DFT results

| compound | space group | case | functional | electron affinity [eV] |
|---|---|---|---|---|
| GeSiO4 | C222_1, No. 20 | (110) face, 5.1 Å slab | PBE | 4.2 |
| CsBSe3 | P2_1/c, No. 14 | (001) face, 12.2 Å slab | PBE+D3(BJ) | 2.8 |